Calculated properties

Q: What does PBEsol give for VHf2N3 (Immm, #71) (treated as non-magnetic)?
A: The DOS within ~0.4 eV of E_F is 0.521 states/eV per atom and the total energy referenced to the ferromagnetically initialised calculation is 26.54 meV per V atom.

Q: What does PBEsol give for Si3C2Ge (Pmm2, #25) (under biaxial strain of +1.6% in the (010) plane, other dimensions fixed)?
A: The DOS within ~0.4 eV of E_F is 0.147 states/eV per atom.

Q: What does PBE give for WGeSi (Cm, #8)?
A: The DOS within ~0.4 eV of E_F is 0.196 states/eV per atom.

Q: What does PBEsol give for NbS2 (Pa-3, #205) (at a pressure of 8 GPa)?
A: The DOS within ~0.4 eV of E_F is 0.846 states/eV per atom.